Calculations on LaPtI (P-3m1) with r²SCAN+rVV10 (remark: doubtful: it includes the strain energy of another functional's geometry) yield a formation energy from the elements of -1.6 eV per atom.

With GAM, we obtain for Sr4Li3AgTe4F4 (I-42m) (remark: doubtful: it includes the strain energy of another functional's geometry) a formation energy from the elements of -2.0 eV per atom.